DFT results

- vitreous TiSi2O6, one CH4 molecule, at one cell's lowest site, centred 3.24 Å from the nearest atom of the undisturbed glass, closest contact H to O 2.45 Å, at rest: r2SCAN+rVV10 (remark: a learned potential made the glass) harmonic wavenumber of the guest with the glass held still (highest mode) 3150 cm-1, harmonic wavenumber of the guest with the glass held still (2nd highest mode) 3140 cm-1, harmonic wavenumber of the guest with the glass held still (3rd highest mode) 3120 cm-1, harmonic wavenumber of the guest with the glass held still (4th highest mode) 3010 cm-1, harmonic wavenumber of the guest with the glass held still (5th highest mode) 1550 cm-1, harmonic wavenumber of the guest with the glass held still (6th highest mode) 1540 cm-1